transition-state theory on r2SCAN+rVV10 (no better than guessing on published processes) gives the initial uptake of Hf(NO3)4 after the inhibitor aniline (100 Pa; a layer with a one-molecule gap in each cell wherever it stays) on pristine Cu(111) compared to a-SiO₂ with a surface OH density of 4.1 per nm² (precursor pressure at the surface 10 Pa) (remark: this method missed its lab check on sticking probabilities; first steps on ideal surfaces, not a film's selectivity; one patch of a glass that a learned potential made; the limits are for a further step that takes 1 s or no time; the slab has a lower form; this approach missed its lab check on selectivity; uptake on Cu(111) is rough) a lower limit of log10 r_uptake(Cu(111)) − log10 r_uptake(SiO₂) at 150 °C of -16.6 and an upper limit of log10 of the uptake rate on Cu(111) over that on SiO₂ at 150 °C of -14.9.